r2SCAN+rVV10 predicts that the etch reaction PbF2(s) + CH4(g) → PbF(CH3)(g) + HF(g) of bulk PbF$_{2}$ crystal (Fm-3m) has an overall reaction energy per atom removed of 4.18 eV. r²SCAN gives an In vacancy with added H near the interface of amorphous Al2O3 on bixbyite In2O3(001) (3.7 Å into the bixbyite In2O3 from interface 1) (remark: one site in one model; not checked against measurements) a binding energy (positive if bound) relative to a free H atom (charge 0 before and after) of 4.57 eV, a binding energy (positive if bound) relative to a free H atom (charge -1 before and after) of 5.57 eV, a binding energy (positive if bound) relative to a free H atom (charge -2 before and after) of 5.60 eV, a binding energy (positive if bound) relative to a free H atom (Fermi level at the VBM of bixbyite In2O3) of 5.51 eV, a binding energy (positive if bound) relative to a free H atom (Fermi level at mid-gap of bixbyite In2O3) of 5.27 eV and a binding energy (positive if bound) relative to a free H atom (Fermi level at the CBM of bixbyite In2O3) of 5.06 eV. r2SCAN+rVV10 gives a single Ir adatom on Ir(111) with Al in a quarter of its top layer (remark: the added element's arrangement is assumed) a distance to the nearest Ir atom (at the easiest hop's saddle) of 2.40 Å, a height above the clean surface's outermost atom (at the easiest hop's saddle) of 1.80 Å, a Bader charge (at the easiest hop's saddle) of -0.26 e and a magnitude of its Hirshfeld spin moment (at the easiest hop's saddle) of 1.30 μB. r²SCAN predicts that the 13 O atoms (those within 4 Å of the defect) at an O vacancy holding one H (charge -1; as H on metal; the missing O was bonded to 2 In and 1 Zn; nearest metals In at 1.9 Å, In at 2.0 Å, In at 2.6 Å, Ga at 3.2 Å and Ga at 3.3 Å) in non-crystalline InGaZnO$_{4}$ formed by cooling at 270 kelvin per picosecond (remark: not checked against measurements; a learned potential made the glass; metals trap two of the electrons, and in HSE06 such forms are almost never as stable as charge +1; includes a lasting rearrangement of the glass; without the cell's charged background, about 0.2 eV higher per unit of positive charge) has a mean initial-state O 1s binding-energy shift (relative to the same atoms without the defect) of 0.18 eV. r2SCAN ΔSCF on r2SCAN+rVV10 geometries gives a surface Mo atom (bonded to 10 Mo, and to 2 Cl and Mo of the adsorbate; 0.1 Å above the adsorbate-free surface's top heavy atom) beside the adsorbed product of the step MoOCl4 → MoOCl3* + Cl* on clean Mo(110) (at a coverage of 0.89/nm²) (remark: its lab check passed, but had no case like this; the product may have lower forms) a core-level Mo 3d5/2 binding energy (from the Fermi level, calibrated to one measured line) of 227.85 eV, a core-level Mo 3d5/2 binding-energy shift (relative to the substrate's own line) of -0.04 eV, an initial-state part of the Mo 3d5/2 shift (relative to the substrate's own line) of 0.06 eV and a final-state (screening) part of the Mo 3d5/2 shift (relative to the substrate's own line) of -0.10 eV. HSE06 on r2SCAN+rVV10 geometries gives rock salt AlN with Ca on 8.33% of the cation sites and Si on 8.33% of the cation sites (stress-free, one quasi-random Al40Ca4Si4N48 cell) (remark: this method missed its lab check) a calculated band gap (counting any defect levels) of 5.03 eV. r²SCAN gives Ni at the (10-12)[1-210] symmetric tilt grain boundary in hcp Ru (one solute atom per 0.69 nm²) (remark: not checked against measurements) a free-surface segregation energy from a substitutional site in bulk Ru (negative if bound) (solute left where the cleavage finds it) of -0.43 eV. optB88-vdW//rev-vdW-DF2 predicts that the elementary step *SiN → *N + *Si on the Al/Ir-terminated (110) surface of IrAl (remark: not checked against measurements) has a reaction energy (each species adsorbed separately) of 0.23 eV. r2SCAN with semicore states gives an In atom (bonded to 6 O at 2.10 to 2.37 Å) in amorphous In-Ga-Zn oxide (In:Ga:Zn = 3:1:2) (defect-free, quenched sample 2) (remark: such values missed their lab check, which had only other elements; a learned potential made the glass) a quadrupole coupling C_Q of ¹¹⁵In of -260 MHz. rev-vdW-DF2 predicts that the band of the Mo-N stretch of NH2 bonded to Mo (mixed with the wag of NH2 bonded to Mo; one mode per cell) at the reacting site after the step O-MoCl4* + NH3 → O-MoCl3(NH2)* + HCl (earlier: MoCl5 binds at O-H and loses Cl as HCl) on (101) surface of α-cristobalite SiO$_{2}$ with 4.9 Q³ silanols/nm² (1.6 nm² per periodic cell) (remark: not checked against measurements; the product may have lower forms) has an infrared intensity (per cell, field normal to the surface) of 17 km/mol. ωB97M-V//ωB97X-D3(BJ) gives gaseous BH(OMe) (name: hydrido(methoxo)boron) (remark: not checked against measurements) a vertical ionization energy of 7.84 eV, an adiabatic ionization energy of 6.22 eV, an adiabatic electron affinity of 0.16 eV and an anion vertical detachment energy of 0.43 eV. ωB97X-D3(BJ) gives the transition state of the gas-phase oxidative addition RhCl(PF3) + H2O → RhH(OH)Cl(PF3) (triplet path) a O-H distance (breaking bond) of 1.61 Å, a O-H Mayer bond order (breaking bond) of 0.21, a Rh-O distance (forming bond) of 2.02 Å, a Rh-O Mayer bond order (forming bond) of 0.73, a Rh-H distance (forming bond) of 1.53 Å and a Rh-H Mayer bond order (forming bond) of 0.74. optB88-vdW//r2SCAN+rVV10 gives the reaction O-H* + Hf(MeCp)2Me2 → O-Hf(MeCp)Me2* + MeCpH (Hf(MeCp)2Me2 = dimethylbis(methylcyclopentadienyl)hafnium) at a full inhibitor layer of (dimethylamino)trimethylsilane (bound by SiMe3(NMe2) + H* → SiC3H9* + C2H7N; 2.5 per nm²), less one molecule per cell, on amorphous HfO$_{2}$ with 6.7 OH per 100 Å² of surface (in-plane cell area 1.19 nm²) (remark: not checked against measurements; one patch of a glass that a learned potential made) a transition-state energy (relative to the separated reactants) of 1.34 eV, an activation barrier (from the adsorbed state) of 2.66 eV, a shift of the transition-state energy by the inhibitor (inhibited less uninhibited surface, each at its best site) of 1.55 eV, a reaction energy (from the separated reactants to the adsorbed products) of -1.03 eV and a reaction energy (from the separated reactants to the separated products) of -0.33 eV. transition-state theory on rev-vdW-DF2//r2SCAN+rVV10 (no better than guessing on published processes) predicts that the initial uptake of (1-ethyl-1,4-cyclohexadiene)(ethylbenzene)ruthenium with no inhibitor on bare Ru(0001) versus methylated amorphous SiO2 (a model of SiOCH), with 2.8 Si-CH3 and 1.4 OH per nm² (precursor at 10 Pa) (remark: this method missed its lab check on sticking probabilities; first steps on ideal surfaces, not a film's selectivity; one patch of a glass that a learned potential made; the limits are for a further step that takes 1 s or no time; the slab may have a lower form; this approach missed its lab check on selectivity; uptake on Ru(0001) may be too high; uptake on SiOCH may be too low) has a lower limit of log10 of the uptake rate on Ru(0001) over that on SiOCH (150 °C) of 13.2, a lower limit of log10 of the uptake rate on Ru(0001) over that on SiOCH (250 °C) of 11.9, a lower limit of log10 of the uptake rate on Ru(0001) over that on SiOCH (350 °C) of 11.0, a upper limit of log10 of the uptake rate on Ru(0001) over that on SiOCH (150 °C) of 15.8, a upper limit of log10 of the uptake rate on Ru(0001) over that on SiOCH (250 °C) of 16.6 and a upper limit of log10 of the uptake rate on Ru(0001) over that on SiOCH (350 °C) of 16.4. r2SCAN+rVV10 gives initially bare diamond(100), with symmetric dimers (2×1), after adsorbing 4.0 O per nm² (1.01 nm² cell) (remark: a rebuilt layer, which a real surface needn't reach; its electronic state is in doubt; r2SCAN+rVV10's magnetism here may be an artefact) a mean Bader charge before the modification (surface C bonded to 1 O of the added atoms) of 0.00 e, a mean Bader charge after the modification (surface C bonded to 1 O of the added atoms) of 0.63 e, a mean length of the intact back bonds to C before the modification (surface C bonded to 1 O of the added atoms) of 1.518 Å and a mean length of the intact back bonds to C after the modification (surface C bonded to 1 O of the added atoms) of 1.536 Å. HSE06 (relaxed in HSE06) gives an O vacancy in amorphous In-Ga-Zn oxide (In:Ga:Zn = 1:3:2) (168-atom sample no. 5) (remark: a learned potential made the glass; not checked against measurements; the RPA puts such levels lower in energy) a transition level below conduction band (+2/0, between each charge's most stable site) of 0.20 eV.